Computed values

At the ωB97M-V/C-PCM//B3LYP-D4 level, the hydrolytic cleavage of the Si–Cl bond in SiCl2(OH)-Cl in liquid water (associative reaction in pure water with 3 more waters included explicitly) (remark: this method missed its lab check) shows a complexation free energy at 25 °C (reactant complex minus separated reactants) of 9.0 kJ/mol, a Gibbs free energy of the first transition state (Si-O bond formation) relative to the separated reactants at 25 °C of 35.6 kJ/mol, a Gibbs free energy of the first intermediate (adduct) relative to the separated reactants at 25 °C of 19.0 kJ/mol, a ΔG of the second intermediate vs. separated reactants (adduct, 25 °C) of 9.2 kJ/mol, a Gibbs free energy of TS3 (Si-Cl bond cleavage) relative to the separated reactants at 25 °C of 10.2 kJ/mol and a Gibbs free energy change from the separated reactants to the product complex at 25 °C of -27.4 kJ/mol. At the r²SCAN-D4/SMD//B3LYP-D4 level, the aqueous cleavage of the Si-O bond of Si(OH)3-OTi(OH)3 (a cluster model of a silicate of Ti) by water (helped by H3PO4) (3 further explicit waters, etchant at 1 mol/L, associative path) (remark: this method missed its lab check; includes the metal's uptake of water; the metal may hold too few waters; forms with a further bridge, which can be much lower, were left out) shows a complexation free energy at 25 °C (reactant complex minus separated reactants) of 1.9 kJ/mol, a Gibbs free energy of the first intermediate (adduct) relative to the separated reactants at 25 °C of 47.1 kJ/mol, a G_rel of the 2nd TS (H transfer, 25 °C, reference: reactants at infinite separation) of 69.0 kJ/mol, a ΔG of the second intermediate vs. separated reactants (adduct, 25 °C) of 69.3 kJ/mol, a TS3 free energy vs. free reactants (H transfer with Si-O bond rupture, 25 °C) of 69.3 kJ/mol and a Gibbs free energy change from the separated reactants to the product complex at 25 °C of 15.3 kJ/mol. According to ωB97M-V/C-PCM//B3LYP-D4, aqueous Si-O scission with HCl as the etching species (Si(OH)2F-OSiH3 cluster for SiO2) (direct mechanism with no adduct intermediate, 3 additional explicit waters, preformed etchant complex at 1 mol/L) (remark: this method missed its lab check) has a complexation free energy at 25 °C (reactant complex minus separated reactants) of 20.2 kJ/mol, a free energy of activation for Si–Cl bond formation with Si–O bond cleavage and 2 hydrogen transfers at 25 °C, measured from the isolated reactants of 83.1 kJ/mol and a Gibbs free energy change from the separated reactants to the product complex at 25 °C of 58.6 kJ/mol. According to DLPNO-CCSD(T)/CBS//B3LYP-D4 plus ωB97M-V/SMD solvation, the aqueous cleavage of the Si-C bond of Si(OH)3-C≡CH (a cluster model of a low-k film, as made or after a plasma) by HF2⁻ (3 further explicit waters, etchant at 1 mol/L, associative path) (remark: this method missed its lab check) has a complexation free energy at 25 °C (reactant complex minus separated reactants) of 7.1 kJ/mol, a Gibbs free energy of the first transition state (Si-F bond formation) relative to the separated reactants at 25 °C of 51.7 kJ/mol, a Gibbs free energy of the first intermediate (adduct) relative to the separated reactants at 25 °C of 23.5 kJ/mol, a Gibbs energy of the second transition state relative to the separated reactants (Si-C breaks, 25 °C) of 60.8 kJ/mol, a free energy of intermediate 2, with the bond cleaved and a new group on the centre, relative to the isolated reactants at 25 °C of 35.8 kJ/mol and a ΔG(separated reactants → TS3) at 25 °C with 2 H transfers in TS3 of 48.6 kJ/mol. At the PBE0-D3(BJ)/SMD//B3LYP-D4 level, the wet-etch step in which aqueous HF2⁻ breaks the Y-O bond of the Y2O3 cluster model Y(OH)F(H2O)-OY(OH)2(H2O) (explicit solvation by 3 further H2O, 1 mol dm⁻³ etchant, mechanism in which the metal first coordinates the new ligand) (remark: this method missed its lab check; includes the metal's uptake of water; the metal may hold too few waters; forms with a further bridge, which can be much lower, were left out) shows a complexation free energy at 25 °C (reactant complex minus separated reactants) of -75.1 kJ/mol, a Gibbs free energy of the first transition state (Y-F bond formation) relative to the separated reactants at 25 °C of -51.9 kJ/mol, a Gibbs free energy of the first intermediate (bond intact, new non-water ligand on the metal) relative to the separated reactants at 25 °C of -100.6 kJ/mol, a ΔG of TS2 vs. separated reactants (Y–F formation, 25 °C) of -68.8 kJ/mol, a ΔG of the second intermediate vs. separated reactants (bond intact, new ligand other than H2O on the metal, 25 °C) of -112.2 kJ/mol and a Gibbs free energy change from the separated reactants to the product complex at 25 °C of -86.5 kJ/mol. According to ωB97M-V/SMD//B3LYP-D4, the aqueous Si(OH)3-OSi(OH)3 + F⁻ reaction (Si–O cleavage, SiO2 cluster model) (2 extra explicit H2O, [etchant] = 1 M, associative pathway) (remark: this method missed its lab check) has a complexation free energy at 25 °C (reactant complex minus separated reactants) of -20.3 kJ/mol, a Gibbs free energy of the first transition state (Si-F bond formation) relative to the separated reactants at 25 °C of 12.2 kJ/mol, a Gibbs energy of the addition intermediate at 25 °C measured from the isolated reactants of -6.8 kJ/mol, a Gibbs free energy of TS2 (Si–O bond cleavage) relative to the separated reactants at 25 °C of 35.2 kJ/mol and a Gibbs free energy change from the separated reactants to the product complex at 25 °C of 11.4 kJ/mol. At the r²SCAN-D4/SMD//B3LYP-D4 level, the aqueous cleavage of the Si-O bond of SiF3-OPO(OH)2 (a cluster model of phosphosilicate glass) by water (3 further explicit waters, in pure water, associative path) (remark: this method missed its lab check) shows a complexation free energy at 25 °C (reactant complex minus separated reactants) of -26.8 kJ/mol, a Gibbs free energy of the first transition state (Si-O bond formation) relative to the separated reactants at 25 °C of -10.6 kJ/mol, a Gibbs free energy of the first intermediate (adduct) relative to the separated reactants at 25 °C of -35.6 kJ/mol, a G_rel of the 2nd TS (H transfer, 25 °C, reference: reactants at infinite separation) of -32.8 kJ/mol, a ΔG of the second intermediate vs. separated reactants (adduct, 25 °C) of -46.7 kJ/mol and a Gibbs free energy of TS3 (Si-O bond cleavage) relative to the separated reactants at 25 °C of -28.9 kJ/mol. According to ωB97M-V/C-PCM//B3LYP-D4, the aqueous cleavage of the Ge-H bond of GeH(GeH3)F-H (a cluster model of germanium) by F⁻ (3 further explicit waters, etchant at 1 mol/L, associative path) (remark: this method missed its lab check) has a complexation free energy at 25 °C (reactant complex minus separated reactants) of 47.5 kJ/mol, a Gibbs energy of the addition intermediate at 25 °C measured from the isolated reactants of 8.0 kJ/mol, a ΔG(separated reactants → TS2) for Ge–H bond cleavage with transfer of H at 25 °C of 161.0 kJ/mol and a Gibbs free energy change from the separated reactants to the product complex at 25 °C of -14.3 kJ/mol.